tetragonal Ir5Al (space group P4/mmm); PBEsol (remark: without LO-TO splitting); ω_max(Γ) 333 cm⁻¹
cubic LaP (space group Fm-3m), at the lattice parameters of AmP; r²SCAN (remark: without LO-TO splitting); ω_max(Γ) 204 cm⁻¹